According to optB86b-vdW on r2SCAN geometries, Sb migration by the vacancy mechanism in RuTi in Pm-3m (on Ru's site, paired with a vacancy of Ru) (remark: the same calculation in r2SCAN missed its lab check; a structure wasn't relaxed in its final electronic state; an upper bound) has an activation energy of diffusion at a fixed vacancy concentration of 3.81 eV. According to optB86b-vdW on r2SCAN geometries, Ir migration by the vacancy mechanism in MoSi2 in I4/mmm (starting from Ir on Si's site and a vacancy of Si, whose lowest pair has Ir moved to Mo's site) (remark: the same calculation in r2SCAN missed its lab check; may not be converged with the cell's size; an upper bound) has an activation energy of diffusion at a fixed vacancy concentration of 0.04 eV. According to optB86b-vdW on r2SCAN geometries, Ag diffusing by the vacancy mechanism in cubic NbC in Fm-3m, No. 225 (on the Nb sublattice, in a pair with one Nb vacancy) (remark: the same calculation in r2SCAN missed its lab check; an upper bound) has an activation energy of diffusion at a fixed vacancy concentration of 3.31 eV. At the PBEsol on r2SCAN geometries level, In diffusing by the vacancy mechanism in trigonal Ta2C in P-3m1, No. 164 (on the Ta sublattice, in a pair with one Ta vacancy) (remark: the same calculation in r2SCAN missed its lab check) shows an activation energy of diffusion at a fixed vacancy concentration of 2.97 eV. At the optB86b-vdW on r2SCAN geometries level, Ga diffusing by the vacancy mechanism in hexagonal NbN in P-6m2, No. 187 (on the N sublattice, in a pair with one N vacancy) (remark: the same calculation in r2SCAN missed its lab check) shows an activation energy of diffusion at a fixed vacancy concentration of 2.68 eV. At the RPBE on r2SCAN geometries level, In diffusing by the vacancy mechanism in cubic TiC in Fm-3m, No. 225 (on the C sublattice, in a pair with one C vacancy) (remark: the same calculation in r2SCAN missed its lab check) shows an activation energy of diffusion at a fixed vacancy concentration of 2.73 eV. According to optB86b-vdW on r2SCAN geometries, Ir diffusing by the vacancy mechanism in hexagonal TiB2 in P6/mmm, No. 191 (on the Ti sublattice, in a pair with one Ti vacancy) (remark: the same calculation in r2SCAN missed its lab check; may not be converged with the cell's size) has an activation energy of diffusion at a fixed vacancy concentration of 4.67 eV. At the DFT-r2SCAN level, Y migration by the vacancy mechanism in IrAl in Pm-3m (on Al's site, paired with a vacancy of Al) (remark: this method missed its lab check; the ideal crystal is unstable in this method) shows an activation energy of diffusion at a fixed vacancy concentration of 2.25 eV. At the PBEsol on r2SCAN geometries level, In diffusing by the vacancy mechanism in cubic Ni3Si in Pm-3m, No. 221 (from substitutional In on the Ni sublattice plus an Ni vacancy, the most stable pair having In on an Si site) (remark: the same calculation in r2SCAN missed its lab check; an upper bound) shows an activation energy of diffusion at a fixed vacancy concentration of 0.74 eV. According to PBEsol on r2SCAN geometries, Bi diffusing by the vacancy mechanism in orthorhombic NiSi in Pnma, No. 62 (Si sublattice, paired with V_Si, lattice parameters b < a < c) (remark: the same calculation in r2SCAN missed its lab check) has an activation energy of diffusion at a fixed vacancy concentration of 0.89 eV. According to RPBE on r2SCAN geometries, K diffusing by the vacancy mechanism in cubic ScAl in Pm-3m, No. 221 (on the Sc sublattice, in a pair with one Sc vacancy) (remark: the same calculation in r2SCAN missed its lab check; the whole cell distorts, so it may depend on the cell's size; may not be converged with the cell's size; an upper bound) has an activation energy of diffusion at a fixed vacancy concentration of 1.50 eV. According to RPBE on r2SCAN geometries, Pd diffusing by the vacancy mechanism in cubic CoSi2 in Fm-3m, No. 225 (from substitutional Pd on the Si sublattice plus an Si vacancy, the most stable pair having Pd on an Co site) (remark: the same calculation in r2SCAN missed its lab check; a structure wasn't relaxed in its final electronic state; an upper bound) has an activation energy of diffusion at a fixed vacancy concentration of 0.82 eV. At the optB86b-vdW on r2SCAN geometries level, vanadium diffusing by the vacancy mechanism in hexagonal HfB2 in P6/mmm, No. 191 (on the Hf sublattice, in a pair with one Hf vacancy) (remark: the same calculation in r2SCAN missed its lab check; may not be converged with the cell's size) shows an activation energy of diffusion at a fixed vacancy concentration of 5.63 eV. According to DFT-r2SCAN, Ni diffusing by the vacancy mechanism in hexagonal NbSi2 in P6_222, No. 180 (on the Si sublattice, in a pair with one Si vacancy) (remark: this method missed its lab check) has an activation energy of diffusion at a fixed vacancy concentration of 0.73 eV. At the DFT-r2SCAN level, Ge diffusing by the vacancy mechanism in hexagonal V2AlC in P6_3/mmc, No. 194 (on the Al sublattice, in a pair with one Al vacancy) (remark: this method missed its lab check) shows an activation energy of diffusion at a fixed vacancy concentration of 0.62 eV. At the optB86b-vdW on r2SCAN geometries level, Na diffusing by the vacancy mechanism in hexagonal TaB2 in P6/mmm, No. 191 (on the Ta sublattice, in a pair with one Ta vacancy) (remark: the same calculation in r2SCAN missed its lab check; a structure wasn't relaxed in its final electronic state) shows an activation energy of diffusion at a fixed vacancy concentration of 6.55 eV. According to DFT-r2SCAN, Hf migration by the vacancy mechanism in RhSi in Pnma (on Rh's site, paired with a vacancy of Rh, axes b < a < c) (remark: this method missed its lab check; may not be converged with the cell's size; an upper bound) has an activation energy of diffusion at a fixed vacancy concentration of 2.56 eV. According to RPBE on r2SCAN geometries, Fe diffusing by the vacancy mechanism in hexagonal TaN in P-6m2, No. 187 (on the N sublattice, in a pair with one N vacancy) (remark: the same calculation in r2SCAN missed its lab check; may not be converged with the cell's size; a lower path may be missing) has an activation energy of diffusion at a fixed vacancy concentration of 1.34 eV. At the DFT-r2SCAN level, Mo diffusing by the vacancy mechanism in tetragonal Ru2Al3 in I4/mmm, No. 139 (on the Ru sublattice, in a pair with one Ru vacancy) (remark: this method missed its lab check; an upper bound) shows an activation energy of diffusion at a fixed vacancy concentration of 2.93 eV. According to PBEsol on r2SCAN geometries, Be diffusing by the vacancy mechanism in cubic RuSi in Pm-3m, No. 221 (on the Si sublattice, in a pair with one Si vacancy) (remark: the same calculation in r2SCAN missed its lab check; may not be converged with the cell's size) has an activation energy of diffusion at a fixed vacancy concentration of 2.37 eV. At the DFT-r2SCAN level, Re migration by the vacancy mechanism in ZrB2 in P6/mmm (on Zr's site, paired with a vacancy of Zr) (remark: this method missed its lab check; may not be converged with the cell's size) shows an activation energy of diffusion at a fixed vacancy concentration of 4.88 eV. According to PBEsol on r2SCAN geometries, Sb diffusing by the vacancy mechanism in cubic TiN in Fm-3m, No. 225 (on the Ti sublattice, in a pair with one Ti vacancy) (remark: the same calculation in r2SCAN missed its lab check) has an activation energy of diffusion at a fixed vacancy concentration of 3.47 eV. According to DFT-r2SCAN, Bi diffusing by the vacancy mechanism in cubic Al3Sc in Pm-3m, No. 221 (on the Al sublattice, in a pair with one Al vacancy) (remark: this method missed its lab check) has an activation energy of diffusion at a fixed vacancy concentration of 0.68 eV. At the DFT-r2SCAN level, In diffusing by the vacancy mechanism in orthorhombic Ni2Si in Pnma, No. 62 (Ni sublattice, paired with V_Ni, lattice parameters b < a < c) (remark: this method missed its lab check) shows an activation energy of diffusion at a fixed vacancy concentration of 1.03 eV. At the PBEsol on r2SCAN geometries level, Mg diffusing by the vacancy mechanism in cubic AuAl2 in Fm-3m, No. 225 (on the Al sublattice, in a pair with one Al vacancy) (remark: the same calculation in r2SCAN missed its lab check) shows an activation energy of diffusion at a fixed vacancy concentration of 0.95 eV. At the optB86b-vdW on r2SCAN geometries level, Hf diffusing by the vacancy mechanism in hexagonal VN in P-6m2, No. 187 (substituting for V, as a complex with a vacant V site) (remark: the same calculation in r2SCAN missed its lab check; a structure wasn't relaxed in its final electronic state) shows an activation energy of diffusion at a fixed vacancy concentration of 1.98 eV. According to DFT-r2SCAN, Fe migration by the vacancy mechanism in HfN in Fm-3m (on Hf's site, paired with a vacancy of Hf) (remark: this method missed its lab check) has an activation energy of diffusion at a fixed vacancy concentration of 3.20 eV.